## amorphous InGaZnO4, Zn atom (bonded to 4 O; 2.52 Å from the defect) at an O vacancy holding one H (charge -1; as H on metal; the missing O was bonded to 3 In; nearest metals In at 1.9 Å, In at 2.0 Å, In at 2.2 Å, Zn at 3.0 Å and In at 3.1 Å)
LAK on r2SCAN geometries results
remark: such values missed their lab check; a learned potential made the glass; it may ionize in a larger cell; metals trap two of the electrons, and in HSE06 such forms are almost never as stable as charge +1
quadrupole coupling C_Q of ⁶⁷Zn: -25.2 MHz